DFT results

Task: estimate the DFT-PBEsol result for the hcp Ru(0001) / Al3-terminated C15 Al2La(111) junction (listed from the bottom up, matched at 13:3 surface cells, strained by up to 1.1%, each crystal's close-packed rows turned from the last one's by 16°) (remark: the same calculation in r2SCAN missed its lab check; an idealized interface).
Answer: work of adhesion between lower ruthenium and upper Al2La 3.85 J/m2

Q: What does DFT-PBEsol give for the MnP-type NiSi(010) / C11b MoSi2(110) junction (stack given from the bottom upwards, 5:8 matched surface cells, coherency strain up to 2.4%, azimuthal misorientation 2° between successive crystals' close-packed rows) (remark: the same calculation in r2SCAN missed its lab check; an idealized interface; a lower structure may exist)?
A: The W_adh for NiSi (bottom)/MoSi2 (top) is 3.42 J/m2.

Q: What does DFT-r2SCAN give for the bcc Mo(110) / L12 Ni3Si(111) junction (stack given from the bottom upwards, 12:4 matched surface cells, coherency strain up to 2.5%, azimuthal misorientation 7° between successive crystals' close-packed rows) (remark: this method missed its lab check; an idealized interface; it has moments that may be an artifact)?
A: The work of adhesion between lower molybdenum and upper Ni3Si is 4.31 J/m2.

Task: estimate the r²SCAN+rVV10 result for the coincidence interface of Ir(111) with Si-terminated 3C-SiC(111) (matched at 4:3 surface cells, rotated by 30°, SiC strained by 1.9% and 1.9%) (remark: the same calculation in r2SCAN missed its lab check; an idealized interface).
Answer: adhesion energy 5.03 J/m2

Q: What does RPBE give for the bcc W(110)/bcc W(110) contact with a bcc Ta(110) interlayer 2 atomic planes thick (bottom layer first, strain at most 2.7%, close-packed rows parallel) (remark: the same calculation in r2SCAN missed its lab check; an idealized interface)?
A: The work of adhesion between the Ta and the upper W is 5.68 J/m2.

Q: What does DFT-PBEsol give for the L12 Al3Sc(111) / 4 atomic planes of bcc W(110) / L12 Al3Sc(111) junction (listed from the bottom up, matched at 3:12:3 surface cells, strained by up to 2.6%, close-packed rows parallel, the two leads aligned) (remark: the same calculation in r2SCAN missed its lab check; an idealized interface)?
A: The work of adhesion of the interface between W and the upper Al3Sc is 4.13 J/m2.

Q: What does RPBE give for the L12 Al3Sc(111) / 6 atomic planes of rock-salt TiN(001) / L12 Al3Sc(111) junction (bottom → top, 3:10:3 in-plane cells, strain ε_max = 2.3%, 0° between close-packed rows, aligned leads) (remark: the same calculation in r2SCAN missed its lab check; an idealized interface)?
A: The W_adh of the upper Al3Sc on TiN is 0.83 J/m2.

Q: What does DFT-r2SCAN give for the fcc Cu(111) / bcc Mo(110) junction (stack given from the bottom upwards, 10:8 matched surface cells, coherency strain up to 0.9%, azimuthal misorientation 6° between successive crystals' close-packed rows) (remark: this method missed its lab check; an idealized interface)?
A: The work of adhesion between bottom Cu and top Mo is 3.58 J/m2.

Task: estimate the DFT-PBEsol result for the Ir(111)/Mo(110)/Ir(111) heterostructure (fcc/bcc/fcc, 4 atomic planes of Mo) (written from the bottom layer up, lattice-matched with 15:14:15 surface cells, strains up to 1.4%, close-packed rows misoriented by 11° at the lower interface and 11° at the upper, upper lead in the same crystal orientation as the lower) (remark: the same calculation in r2SCAN missed its lab check; an idealized interface).
Answer: work of adhesion between the Mo and the upper Ir 5.39 J/m2

Task: estimate the RPBE result for the fcc Cu(111) / 4 atomic planes of fcc Al(111) / fcc Cu(111) junction (written from the bottom layer up, lattice-matched with 9:7:9 surface cells, strains up to 1%, close-packed rows misoriented by 19° at the lower interface and 19° at the upper, upper lead in the same crystal orientation as the lower) (remark: the same calculation in r2SCAN missed its lab check; an idealized interface).
Answer: work of adhesion between the Al and the upper Cu 1.99 J/m2

Task: estimate the RPBE result for the bcc Mo(110) / 3 atomic planes of N-terminated rock-salt TiN(111) / fcc Cu(111) junction (bottom/middle/top, surface cell ratio 10:9:12, ε_max = 1.9%, in-plane rotation of close-packed rows between adjacent crystals 0° (lower interface), 29° (upper interface)) (remark: the same calculation in r2SCAN missed its lab check; an idealized interface).
Answer: Wad of the Mo(bottom)/TiN interface 6.77 J/m2 and Wa of the upper Cu/TiN interface 1.16 J/m2

Q: What does RPBE give for the Ir(111)/W(110)/Ir(111) heterostructure (fcc/bcc/fcc, 7 atomic planes of W) (stack listed bottom to top, 15:14:15 surface unit cells, maximum strain 1.8%, twist between close-packed rows of successive crystals 11° then 11°, leads twinned) (remark: the same calculation in r2SCAN missed its lab check; an idealized interface)?
A: The work of adhesion between the W and the upper Ir is 4.71 J/m2.

Q: What does DFT-PBEsol give for the coincidence interface of Si-terminated CoSi2(111) with Ta-terminated WC-type TaN(0001) (surface cell ratio 7:12, misorientation 10.9°, ε1 = -2.2% and ε2 = -2.2% in TaN) (remark: the same calculation in r2SCAN missed its lab check; an idealized interface)?
A: The adhesion energy is 4.01 J/m2.

Task: estimate the RPBE result for the Os2Al3-type Ru2Al3(110) / 4 atomic planes of hcp Ru(0001) / Os2Al3-type Ru2Al3(110) junction (bottom/middle/top, surface cell ratio 3:15:3, ε_max = 2.3%, in-plane rotation of close-packed rows between adjacent crystals 25° (lower interface), 25° (upper interface)) (remark: the same calculation in r2SCAN missed its lab check; an idealized interface).
Answer: work of adhesion of the interface between Ru and the upper Ru2Al3 3.33 J/m2

Q: What does RPBE give for the Al-terminated θ-CuAl2(110) / 3 atomic planes of Ta-terminated rock-salt TaN(111) / Al-terminated θ-CuAl2(110) junction (bottom/middle/top, surface cell ratio 3:7:3, ε_max = 2.1%, in-plane rotation of close-packed rows between adjacent crystals 17° (lower interface), 17° (upper interface)) (remark: the same calculation in r2SCAN missed its lab check; an idealized interface; a layer is distorted or partly rebuilt)?
A: The W_adh of the upper CuAl2 on TaN is 2.68 J/m2.

Q: What does RPBE give for the Rh(111)/W(110)/Rh(111) heterostructure (fcc/bcc/fcc, 7 atomic planes of W) (stack listed bottom to top, 6:5:6 surface unit cells, maximum strain 2.6%, twist between close-packed rows of successive crystals 19° then 19°, leads twinned) (remark: the same calculation in r2SCAN missed its lab check; an idealized interface)?
A: The work of adhesion between the W and the upper Rh is 4.49 J/m2.

Task: estimate the DFT-r2SCAN result for the interface joining the (111) face of fcc copper to the (001) face of CrB-type HfAl (stack given from the bottom upwards, 19:6 matched surface cells, coherency strain up to 1.7%, azimuthal misorientation 10° between successive crystals' close-packed rows) (remark: this method missed its lab check; an idealized interface).
Answer: work of adhesion between lower copper and upper HfAl 2.93 J/m2

Task: estimate the RPBE result for the coincidence interface of Ru(0001) with Si-terminated 3C-SiC(111) (surface cell ratio 4:3, misorientation 30°, ε1 = 1.4% and ε2 = 1.4% in SiC) (remark: the same calculation in r2SCAN missed its lab check; an idealized interface).
Answer: adhesion energy 3.58 J/m2

Q: What does RPBE give for the fcc Cu(111) / Os2Al3-type Ru2Al3(110) junction (listed from the bottom up, matched at 12:2 surface cells, strained by up to 2.6%, each crystal's close-packed rows turned from the last one's by 11°) (remark: the same calculation in r2SCAN missed its lab check; an idealized interface)?
A: The work of adhesion between lower copper and upper Ru2Al3 is 2.32 J/m2.

Q: What does RPBE give for the coincidence interface of Cu(111) with Ta-terminated WC-type TaN(0001) (surface cell ratio 4:3, misorientation 30°, ε1 = -0.6% and ε2 = -0.6% in TaN) (remark: the same calculation in r2SCAN missed its lab check; an idealized interface)?
A: The adhesion energy is 3.15 J/m2.

Q: What does DFT-r2SCAN give for the bcc Mo(110) / Sc-terminated C15 Al2Sc(111) junction (layers bottom-up, 14:4 surface cells, max. strain 1.9%, close-packed directions parallel) (remark: this method missed its lab check; an idealized interface)?
A: The work of adhesion between lower molybdenum and upper Al2Sc is 3.05 J/m2.

Task: estimate the r²SCAN+rVV10 result for the coincidence interface of C54 TiSi2(001) with Ti-terminated TiN(111) (interface built from 7 and 19 surface cells respectively, rotated 4.2° relative to each other, TiN strain components -3.1% and -3.6%, shortest cell edge a and longest c) (remark: the same calculation in r2SCAN missed its lab check; an idealized interface; the partner is strained, as a thick film wouldn't be; the interface was relaxed in a higher electronic state).
Answer: adhesion energy 4.44 J/m2

Task: estimate the RPBE result for the Rh(111)/Ta(110)/Rh(111) heterostructure (fcc/bcc/fcc, 4 atomic planes of Ta) (written from the bottom layer up, lattice-matched with 11:9:11 surface cells, strains up to 0.4%, close-packed rows misoriented by 5° at the lower interface and 5° at the upper, upper lead in the same crystal orientation as the lower) (remark: the same calculation in r2SCAN missed its lab check; an idealized interface).
Answer: work of adhesion between the Ta and the upper Rh 4.79 J/m2

Task: estimate the DFT-PBEsol result for the coincidence interface of Mo(110) with Ti-terminated TiN(111) (surface cell ratio 14:13, misorientation 0.8°, ε1 = 0.2% and ε2 = -2.7% in TiN) (remark: the same calculation in r2SCAN missed its lab check; an idealized interface; its electronic or magnetic state is unsure).
Answer: adhesion energy 5.25 J/m2

Q: What does RPBE give for the Al-terminated θ-CuAl2(110) / 4 atomic planes of hcp Ti(0001) / Al-terminated θ-CuAl2(110) junction (from bottom to top, 1:3:1 cell coincidence, strain no more than 3.7%, close-packed rows aligned) (remark: the same calculation in r2SCAN missed its lab check; an idealized interface)?
A: The work of adhesion of the interface between Ti and the upper CuAl2 is 2.93 J/m2.

Task: estimate the r²SCAN+rVV10 result for the fcc Cu(111) / one sheet of 2H-TaS2 / fcc Cu(111) junction (listed from the bottom up, matched at 12:7:12 surface cells, strained by up to 0.4%, each crystal's close-packed rows turned from the last one's by 11° then 11°, the two leads aligned, taking the sheet's zigzag rows) (remark: the same calculation in r2SCAN missed its lab check; an idealized interface).
Answer: work of adhesion (between the 2H-TaS2 and the upper Cu) 1.54 J/m²

Q: What does DFT-PBEsol give for the hcp Ru(0001) / C40 TaSi2(0001) junction (layers bottom-up, 3:1 surface cells, max. strain 1%, close-packed directions parallel) (remark: the same calculation in r2SCAN missed its lab check; an idealized interface)?
A: The work of adhesion between lower ruthenium and upper TaSi2 is 5.56 J/m2.

Task: estimate the DFT-r2SCAN result for the bcc W(110) / D022 Al3Nb(112) junction (layers bottom-up, 12:3 surface cells, max. strain 1%, close-packed directions parallel) (remark: this method missed its lab check; an idealized interface).
Answer: work of adhesion between lower tungsten and upper Al3Nb 4.43 J/m2

Task: estimate the DFT-r2SCAN result for the Ir2Si-terminated MnP-type IrSi(101) / 7 atomic planes of N-terminated rock-salt TiN(111) / Ir2Si-terminated MnP-type IrSi(101) junction (written from the bottom layer up, lattice-matched with 4:14:4 surface cells, strains up to 1.5%, close-packed rows misoriented by 9° at the lower interface and 9° at the upper, upper lead in the same crystal orientation as the lower) (remark: this method missed its lab check; an idealized interface).
Answer: work of adhesion (between the lower IrSi and the TiN) 1.96 J/m² and W_adh of the upper IrSi on TiN 1.95 J/m2

Q: What does DFT-r2SCAN give for the MnP-type NiSi(010) / CsCl-type RhAl(110) junction (stack given from the bottom upwards, 4:9 matched surface cells, coherency strain up to 2.1%, azimuthal misorientation 9° between successive crystals' close-packed rows) (remark: this method missed its lab check; an idealized interface)?
A: The W_adh for NiSi (bottom)/RhAl (top) is 3.04 J/m2.

Q: What does RPBE give for the L12 Al3Sc(111) / 11 atomic planes of Ta-terminated rock-salt TaN(111) / L12 Al3Sc(111) junction (listed from the bottom up, matched at 4:13:4 surface cells, strained by up to 2.1%, each crystal's close-packed rows turned from the last one's by 14° then 14°, the two leads twinned) (remark: the same calculation in r2SCAN missed its lab check; an idealized interface)?
A: The W_adh of the upper Al3Sc on TaN is 3.10 J/m2.

Q: What does DFT-PBEsol give for the interface joining the (111) face of fcc rhodium to the (110) face of CsCl-type IrAl (layers bottom-up, 10:5 surface cells, max. strain 2.7%, close-packed directions parallel) (remark: the same calculation in r2SCAN missed its lab check; an idealized interface)?
A: The work of adhesion between lower rhodium and upper IrAl is 4.27 J/m2.